Calculated properties

Y2SeSTe (Imm2) | HSE12 | V/N: 31.1 Å3/atom
V3Ru2Ga2 (R-3m) | DFT-PBEsol | V/N: 13.4 Å3/atom
Sr3ZnTa2O9 (P-3m1) | DFT-r2SCAN | V/N: 13.0 Å3/atom
AlNbO4 (C2/c) | DFT-r2SCAN | V/N: 9.5 Å3/atom
CdSbP (C2) | DFT-HSE06 | V/N: 26.9 Å3/atom
Sr2Ni6Sn (C2/m) | r2SCAN+rVV10 | V/N: 16.5 Å3/atom
AgGa2AsS2 (F222) | DFT-r2SCAN | V/N: 22.2 Å3/atom
Ni2C (I4/mcm) | PET-OMat-S (machine-learned potential) | V/N: 8.7 Å3/atom
SrAuZn (Pnma) | PET-OMat-S (machine-learned potential) | V/N: 24.4 Å3/atom
Zn4SeS2Te (I-4) | r2SCAN-L | V/N: 22.4 Å3/atom
MgPb2Se3 (P-3m1) | DFT-PBEsol | V/N: 25.7 Å3/atom
Pb2SnS3 (Pmmn) | DFT-r2SCAN | V/N: 26.6 Å3/atom